Computed values

Ge1 N2 Ti3 in P63/mmc, No. 194, isolated O impurity; r²SCAN; enthalpy of solution of O substituting for N -3.86 eV; enthalpy of solution of O substituting for N at the solubility limit 0.49 eV; change in supercell volume on replacing one nitrogen atom with oxygen 1.4 Å³
N1 Ta1 in P-62m, No. 189, isolated O impurity; r²SCAN; enthalpy of solution of O substituting for N -2.97 eV; enthalpy of solution of O substituting for N at the solubility limit 1.21 eV; change in supercell volume on replacing one nitrogen atom with oxygen 0.7 Å³
Ti7TaN8 in Fm-3m, dilute O solute; r²SCAN; enthalpy of solution of O substituting for N -4.04 eV; enthalpy of solution of O substituting for N at the solubility limit 0.20 eV; change in supercell volume on replacing one nitrogen atom with oxygen 1.0 Å³
N2 Nb1 Ti1 in P4/mmm, No. 123, isolated O impurity; r²SCAN; enthalpy of solution of O substituting for N -3.82 eV; enthalpy of solution of O substituting for N at the solubility limit 0.34 eV; change in supercell volume on replacing one nitrogen atom with oxygen 1.4 Å³
NaCl-type MnN, isolated O impurity; r²SCAN; enthalpy of solution of O substituting for N -2.96 eV; enthalpy of solution of O substituting for N at the solubility limit 0.27 eV; change in supercell volume on replacing one nitrogen atom with oxygen 2.9 Å³
MgTa2N3 in P63/mcm, dilute O solute; r²SCAN; enthalpy of solution of O substituting for N -3.65 eV; enthalpy of solution of O substituting for N at the solubility limit 1.97 eV; change in supercell volume on replacing one nitrogen atom with oxygen 0.8 Å³